Computed values

beta-GaS (space group No. 194), p-type carriers | r²SCAN + spin-orbit coupling | 300 K Seebeck coefficient when doped to 1e+21 carriers per cubic centimeter 31 μV/K